Relaxed structures from a DFT study of atomic Cl adsorbed on Si-terminated tetragonal MoSi2(112) precovered with 16.9 F per nm²

They can include metastable forms and reference structures, such as a clean host or a free molecule. Learned potentials proposed many of the starting structures, and made any amorphous part.

A slab (ClF21Mo24Si60), relaxed in rev-vdW-DF2 with the first 48 atoms held:
106
Lattice="12.8556 0 0 -3.222 9.6417 0 0 0 25" pbc="T T F"
Si 3.178 3.18 6
Si 9.606 3.18 6
Si -0.039 6.394 6
Si 6.389 6.394 6
Si 3.172 9.608 6
Si 9.6 9.608 6
Si 5.609 2.397 6.673
Si 12.036 2.397 6.673
Si 2.392 5.611 6.673
Si 8.82 5.611 6.673
Si -0.825 8.825 6.673
Si 5.603 8.825 6.673
Mo 1.581 1.583 7.321
Mo 8.009 1.583 7.321
Mo 4.793 4.797 7.321
Mo 11.22 4.797 7.321
Mo 1.576 8.011 7.321
Mo 8.004 8.011 7.321
Si 3.982 0.769 7.968
Si 10.41 0.769 7.968
Si 0.765 3.983 7.968
Si 7.193 3.983 7.968
Si 3.977 7.197 7.968
Si 10.404 7.197 7.968
Si 3.196 3.199 8.641
Si 9.624 3.199 8.641
Si -0.02 6.413 8.641
Si 6.407 6.413 8.641
Si 3.191 9.627 8.641
Si 9.619 9.627 8.641
Mo 5.597 2.385 9.289
Mo 12.024 2.385 9.289
Mo 2.38 5.599 9.289
Mo 8.808 5.599 9.289
Mo -0.836 8.813 9.289
Mo 5.591 8.813 9.289
Si 1.57 1.571 9.937
Si 7.997 1.571 9.937
Si 4.781 4.785 9.937
Si 11.209 4.785 9.937
Si 1.564 7.999 9.937
Si 7.992 7.999 9.937
Si 4 0.787 10.609
Si 10.428 0.787 10.609
Si 0.784 4.001 10.609
Si 7.212 4.001 10.609
Si 3.995 7.215 10.609
Si 10.423 7.215 10.609
Mo 3.16 3.165 11.236
Mo 9.597 3.187 11.226
Mo -0.036 6.391 11.216
Mo 3.176 9.598 11.226
Mo 9.596 9.605 11.203
Mo 6.384 6.401 11.257
Si -0.807 8.746 11.902
Si 5.548 2.33 12.015
Si 11.954 2.41 11.98
Si 8.799 5.581 12
Si 5.57 8.795 12.044
Si 2.316 5.535 12.05
Si 8.006 1.599 12.43
Si 4.765 4.79 12.421
Si 1.611 8.014 12.435
Si 1.518 1.56 12.496
Si -1.599 4.841 12.481
Si 8.037 8.057 12.502
Mo -2.403 7.237 13.13
Mo 3.976 0.74 13.233
Mo 10.448 0.852 13.226
Mo 7.219 4.04 13.193
Mo 0.756 3.958 13.256
Mo 4.007 7.235 13.25
Si 9.557 9.57 13.711
Si 5.88 5.828 14.218
Si 9.094 2.675 14.267
Si -0.514 6.011 14.354
Si 2.544 8.953 14.449
Si 2.559 2.392 14.469
Si -0.984 9.002 14.497
F 0.671 7.062 14.877
F 6.11 3.117 14.958
Si 8.547 5.117 15.007
F 9.366 6.558 15.01
F 9.37 0.02 15.095
F 6.755 0.759 15.123
Si 5.235 1.715 15.108
F -0.28 2.993 15.103
F 10.012 4.165 15.067
Si 2.065 4.932 15.107
F 3.064 6.248 15.052
Si 5.386 8.198 15.108
F 6.907 7.418 15.217
F 3.482 3.878 15.275
Si 11.604 1.683 15.419
F 8.498 2.358 15.742
F 5.474 5.465 15.752
F -1.014 5.605 15.836
F 1.982 2.006 15.929
F 2.241 8.53 15.976
F -1.048 8.845 16.091
F 12.503 0.574 16.193
F 8.118 5.063 16.531
F 1.628 4.946 16.629
F 4.901 8.145 16.616
F 10.823 2.23 16.695
Cl 4.844 1.753 17.099

A slab (ClF21Mo24Si60), relaxed in rev-vdW-DF2 with the first 48 atoms held:
106
Lattice="12.8556 0 0 -3.222 9.6417 0 0 0 25" pbc="T T F"
Si 3.178 3.18 6
Si 9.606 3.18 6
Si -0.039 6.394 6
Si 6.389 6.394 6
Si 3.172 9.608 6
Si 9.6 9.608 6
Si 5.609 2.397 6.673
Si 12.036 2.397 6.673
Si 2.392 5.611 6.673
Si 8.82 5.611 6.673
Si -0.825 8.825 6.673
Si 5.603 8.825 6.673
Mo 1.581 1.583 7.321
Mo 8.009 1.583 7.321
Mo 4.793 4.797 7.321
Mo 11.22 4.797 7.321
Mo 1.576 8.011 7.321
Mo 8.004 8.011 7.321
Si 3.982 0.769 7.968
Si 10.41 0.769 7.968
Si 0.765 3.983 7.968
Si 7.193 3.983 7.968
Si 3.977 7.197 7.968
Si 10.404 7.197 7.968
Si 3.196 3.199 8.641
Si 9.624 3.199 8.641
Si -0.02 6.413 8.641
Si 6.407 6.413 8.641
Si 3.191 9.627 8.641
Si 9.619 9.627 8.641
Mo 5.597 2.385 9.289
Mo 12.024 2.385 9.289
Mo 2.38 5.599 9.289
Mo 8.808 5.599 9.289
Mo -0.836 8.813 9.289
Mo 5.591 8.813 9.289
Si 1.57 1.571 9.937
Si 7.997 1.571 9.937
Si 4.781 4.785 9.937
Si 11.209 4.785 9.937
Si 1.564 7.999 9.937
Si 7.992 7.999 9.937
Si 4 0.787 10.609
Si 10.428 0.787 10.609
Si 0.784 4.001 10.609
Si 7.212 4.001 10.609
Si 3.995 7.215 10.609
Si 10.423 7.215 10.609
Mo 3.168 3.178 11.23
Mo 9.598 3.176 11.231
Mo -0.037 6.395 11.229
Mo 6.389 6.395 11.227
Mo 3.171 9.605 11.223
Mo 9.599 9.607 11.222
Si -0.876 8.782 11.931
Si 5.555 8.779 11.943
Si 5.547 2.347 12.017
Si 11.973 2.345 12.022
Si 8.784 5.549 12.036
Si 2.357 5.55 12.041
Si 1.568 1.608 12.43
Si 7.999 1.603 12.43
Si 1.604 8.021 12.423
Si 8.034 8.024 12.424
Si -1.607 4.819 12.453
Si 4.82 4.819 12.452
Mo 10.386 0.75 13.232
Mo 3.957 0.755 13.223
Mo 0.786 4.005 13.244
Mo 7.216 3.997 13.235
Mo -2.411 7.257 13.182
Mo 4.015 7.261 13.189
Si -0.488 5.978 14.297
Si 5.952 5.976 14.278
Si 2.574 2.426 14.435
Si 9.008 2.436 14.429
Si 2.652 9.019 14.373
Si 9.093 9.007 14.386
Si -0.694 8.719 14.556
Si 5.718 8.727 14.598
F 7.04 7.201 14.868
F 0.537 7.265 14.948
F -0.38 3.164 15.012
F 6.041 3.174 15.003
F 3.058 6.347 15.024
F 9.501 6.334 15.01
F 0.308 0.862 15.145
F 6.731 0.878 15.123
Si 11.629 1.739 15.077
Si 5.194 1.751 15.069
Si 2.157 4.963 15.067
Si 8.583 4.962 15.059
F 3.586 3.994 15.177
F 10.018 3.985 15.157
F -0.974 5.582 15.787
F 5.471 5.587 15.771
F 2.331 8.594 15.903
F 8.788 8.565 15.914
F 2.149 2.188 15.975
F 8.565 2.217 15.968
F -0.979 8.91 16.123
F 4.837 1.734 16.611
F 11.26 1.728 16.617
F 1.69 4.982 16.581
F 8.131 4.986 16.576
Cl 5.48 8.83 16.639

A slab (ClF21Mo24Si60), relaxed in rev-vdW-DF2 with the first 48 atoms held:
106
Lattice="12.8556 0 0 -3.222 9.6417 0 0 0 25" pbc="T T F"
Si 3.178 3.18 6
Si 9.606 3.18 6
Si -0.039 6.394 6
Si 6.389 6.394 6
Si 3.172 9.608 6
Si 9.6 9.608 6
Si 5.609 2.397 6.673
Si 12.036 2.397 6.673
Si 2.392 5.611 6.673
Si 8.82 5.611 6.673
Si -0.825 8.825 6.673
Si 5.603 8.825 6.673
Mo 1.581 1.583 7.321
Mo 8.009 1.583 7.321
Mo 4.793 4.797 7.321
Mo 11.22 4.797 7.321
Mo 1.576 8.011 7.321
Mo 8.004 8.011 7.321
Si 3.982 0.769 7.968
Si 10.41 0.769 7.968
Si 0.765 3.983 7.968
Si 7.193 3.983 7.968
Si 3.977 7.197 7.968
Si 10.404 7.197 7.968
Si 3.196 3.199 8.641
Si 9.624 3.199 8.641
Si -0.02 6.413 8.641
Si 6.407 6.413 8.641
Si 3.191 9.627 8.641
Si 9.619 9.627 8.641
Mo 5.597 2.385 9.289
Mo 12.024 2.385 9.289
Mo 2.38 5.599 9.289
Mo 8.808 5.599 9.289
Mo -0.836 8.813 9.289
Mo 5.591 8.813 9.289
Si 1.57 1.571 9.937
Si 7.997 1.571 9.937
Si 4.781 4.785 9.937
Si 11.209 4.785 9.937
Si 1.564 7.999 9.937
Si 7.992 7.999 9.937
Si 4 0.787 10.609
Si 10.428 0.787 10.609
Si 0.784 4.001 10.609
Si 7.212 4.001 10.609
Si 3.995 7.215 10.609
Si 10.423 7.215 10.609
Mo 3.162 3.165 11.233
Mo 9.596 3.188 11.229
Mo -0.034 6.388 11.215
Mo 3.176 9.598 11.224
Mo 9.598 9.605 11.207
Mo 6.383 6.403 11.259
Si -0.812 8.745 11.894
Si 5.55 2.333 12.01
Si 11.957 2.405 11.98
Si 8.799 5.585 12.002
Si 5.569 8.794 12.045
Si 2.314 5.53 12.053
Si 8 1.597 12.429
Si 4.762 4.793 12.422
Si 1.611 8.01 12.429
Si 1.523 1.555 12.496
Si -1.595 4.838 12.48
Si 8.043 8.065 12.509
Mo -2.399 7.24 13.133
Mo 3.983 0.735 13.219
Mo 10.442 0.856 13.223
Mo 7.214 4.047 13.192
Mo 0.763 3.944 13.261
Mo 3.998 7.238 13.255
Si 9.559 9.577 13.754
Si 9.089 2.687 14.248
Si 5.878 5.836 14.217
Si -0.508 5.993 14.353
Si 2.565 2.362 14.481
Si 2.515 8.939 14.467
Si -0.95 8.971 14.484
F 0.686 7.04 14.864
F 6.108 3.131 14.97
F 10.013 4.189 15.034
Si 8.546 5.131 14.999
F 9.367 6.572 15.011
F 9.338 0.03 15.084
Si 5.251 1.722 15.052
F -0.231 2.92 15.102
Si 2.077 4.906 15.119
F 3.066 6.231 15.059
Si 5.371 8.202 15.109
F 6.727 0.779 15.185
F 6.896 7.431 15.214
F 3.489 3.855 15.303
Si 11.543 1.692 15.429
F 8.51 2.372 15.732
F 5.477 5.475 15.752
F -1.009 5.597 15.838
F 2.018 1.961 15.948
F 2.205 8.544 15.998
F -0.945 8.811 16.079
F 8.126 5.07 16.525
Cl 12.358 0.109 16.551
F 4.834 1.757 16.583
F 1.626 4.928 16.636
F 4.891 8.149 16.619
F 10.84 2.397 16.681

A slab (ClF21Mo24Si60), relaxed in rev-vdW-DF2 with the first 48 atoms held:
106
Lattice="12.8556 0 0 -3.222 9.6417 0 0 0 25" pbc="T T F"
Si 3.178 3.18 6
Si 9.606 3.18 6
Si -0.039 6.394 6
Si 6.389 6.394 6
Si 3.172 9.608 6
Si 9.6 9.608 6
Si 5.609 2.397 6.673
Si 12.036 2.397 6.673
Si 2.392 5.611 6.673
Si 8.82 5.611 6.673
Si -0.825 8.825 6.673
Si 5.603 8.825 6.673
Mo 1.581 1.583 7.321
Mo 8.009 1.583 7.321
Mo 4.793 4.797 7.321
Mo 11.22 4.797 7.321
Mo 1.576 8.011 7.321
Mo 8.004 8.011 7.321
Si 3.982 0.769 7.968
Si 10.41 0.769 7.968
Si 0.765 3.983 7.968
Si 7.193 3.983 7.968
Si 3.977 7.197 7.968
Si 10.404 7.197 7.968
Si 3.196 3.199 8.641
Si 9.624 3.199 8.641
Si -0.02 6.413 8.641
Si 6.407 6.413 8.641
Si 3.191 9.627 8.641
Si 9.619 9.627 8.641
Mo 5.597 2.385 9.289
Mo 12.024 2.385 9.289
Mo 2.38 5.599 9.289
Mo 8.808 5.599 9.289
Mo -0.836 8.813 9.289
Mo 5.591 8.813 9.289
Si 1.57 1.571 9.937
Si 7.997 1.571 9.937
Si 4.781 4.785 9.937
Si 11.209 4.785 9.937
Si 1.564 7.999 9.937
Si 7.992 7.999 9.937
Si 4 0.787 10.609
Si 10.428 0.787 10.609
Si 0.784 4.001 10.609
Si 7.212 4.001 10.609
Si 3.995 7.215 10.609
Si 10.423 7.215 10.609
Mo 3.179 3.174 11.215
Mo -0.042 6.391 11.199
Mo 6.392 6.385 11.223
Mo 3.157 9.594 11.231
Mo 9.59 9.618 11.236
Mo 9.603 3.188 11.264
Si 2.409 5.528 11.897
Si 5.53 2.316 12.048
Si 8.784 5.577 12.044
Si -0.907 8.839 11.98
Si 5.547 8.767 12.012
Si 12.017 2.373 12.055
Si 7.98 1.584 12.426
Si 4.819 4.801 12.425
Si 7.996 8.022 12.429
Si 1.611 1.633 12.493
Si -1.592 4.839 12.511
Si 1.523 7.996 12.488
Mo 10.426 0.827 13.203
Mo 0.83 4.04 13.156
Mo 7.192 4.028 13.247
Mo 3.978 7.173 13.216
Mo -2.408 7.266 13.222
Mo 3.982 0.733 13.253
Si -0.055 6.394 13.689
Si 9.093 2.643 14.228
Si 9.098 9.092 14.25
Si 2.718 2.773 14.354
Si 5.7 5.723 14.466
Si 2.25 5.821 14.48
Si 2.563 8.806 14.474
F 3.883 3.844 14.876
F 6.107 9.556 14.977
F 0.361 0.921 15.104
Si 5.288 1.696 15.117
Si 11.716 1.833 15.099
F 6.268 3.026 15.052
Si 8.513 5.017 15.09
F 9.361 6.431 15.084
Si 5.241 8.153 15.054
F -0.266 9.386 15.104
F 10.016 4.166 15.176
F 6.707 7.197 15.19
F 6.711 0.645 15.272
Si -1.249 8.086 15.42
Cl -0.162 3.673 15.488
F 8.65 2.246 15.744
F 8.507 8.727 15.717
F 2.31 2.279 15.839
F 2.012 8.414 15.941
F 5.397 5.332 16
F 2.192 5.648 16.073
F -0.362 6.967 16.197
F 11.206 1.585 16.587
F 4.875 1.704 16.645
F 8.069 4.962 16.61
F 4.817 8.189 16.582
F -2.028 8.637 16.696

A slab (F21Mo24Si60), relaxed in rev-vdW-DF2 with the first 48 atoms held:
105
Lattice="12.8556 0 0 -3.222 9.6417 0 0 0 25" pbc="T T F"
Si 3.178 3.18 6
Si 9.606 3.18 6
Si -0.039 6.394 6
Si 6.389 6.394 6
Si 3.172 9.608 6
Si 9.6 9.608 6
Si 5.609 2.397 6.673
Si 12.036 2.397 6.673
Si 2.392 5.611 6.673
Si 8.82 5.611 6.673
Si -0.825 8.825 6.673
Si 5.603 8.825 6.673
Mo 1.581 1.583 7.321
Mo 8.009 1.583 7.321
Mo 4.793 4.797 7.321
Mo 11.22 4.797 7.321
Mo 1.576 8.011 7.321
Mo 8.004 8.011 7.321
Si 3.982 0.769 7.968
Si 10.41 0.769 7.968
Si 0.765 3.983 7.968
Si 7.193 3.983 7.968
Si 3.977 7.197 7.968
Si 10.404 7.197 7.968
Si 3.196 3.199 8.641
Si 9.624 3.199 8.641
Si -0.02 6.413 8.641
Si 6.407 6.413 8.641
Si 3.191 9.627 8.641
Si 9.619 9.627 8.641
Mo 5.597 2.385 9.289
Mo 12.024 2.385 9.289
Mo 2.38 5.599 9.289
Mo 8.808 5.599 9.289
Mo -0.836 8.813 9.289
Mo 5.591 8.813 9.289
Si 1.57 1.571 9.937
Si 7.997 1.571 9.937
Si 4.781 4.785 9.937
Si 11.209 4.785 9.937
Si 1.564 7.999 9.937
Si 7.992 7.999 9.937
Si 4 0.787 10.609
Si 10.428 0.787 10.609
Si 0.784 4.001 10.609
Si 7.212 4.001 10.609
Si 3.995 7.215 10.609
Si 10.423 7.215 10.609
Mo 3.171 3.175 11.236
Mo 9.597 3.173 11.238
Mo -0.037 6.394 11.236
Mo 6.39 6.398 11.247
Mo 3.173 9.605 11.237
Mo 9.593 9.606 11.238
Si 5.542 8.801 11.848
Si -0.875 8.781 11.93
Si 5.545 2.347 12.016
Si 11.981 2.351 12
Si 2.349 5.54 12.016
Si 8.792 5.541 12.03
Si 1.571 1.603 12.435
Si 7.988 1.617 12.439
Si 1.599 8.017 12.427
Si 8.042 7.996 12.434
Si 4.813 4.808 12.459
Si 11.245 4.814 12.462
Mo 3.967 0.748 13.233
Mo 10.39 0.76 13.242
Mo 0.782 3.998 13.245
Mo 4.022 7.249 13.197
Mo -2.407 7.254 13.184
Mo 7.212 4.016 13.256
Si 5.905 5.937 14.329
Si -0.489 5.977 14.295
Si 5.792 8.63 14.279
Si 2.581 2.417 14.442
Si 9.011 2.449 14.434
Si 2.666 9.019 14.367
Si 9.124 9.026 14.353
Si -0.682 8.714 14.562
F -0.383 3.178 15.028
F 6.061 3.15 15.028
F 3.041 6.328 15
F 9.462 6.356 15.027
F 0.536 7.269 14.962
F 6.759 0.839 15.132
F 0.324 0.882 15.139
Si 5.209 1.729 15.079
Si 11.643 1.747 15.091
Si 2.139 4.944 15.064
Si 8.571 4.972 15.073
F 3.579 3.976 15.17
F 10 3.996 15.201
F 6.796 7.388 15.159
F 5.414 5.545 15.819
F -0.981 5.591 15.788
F 2.393 8.558 15.899
F 8.795 8.596 15.881
F 2.164 2.181 15.985
F 8.592 2.16 15.971
F -0.982 8.911 16.127
F 4.86 1.7 16.624
F 11.277 1.718 16.631
F 1.694 4.976 16.584
F 8.099 4.989 16.587
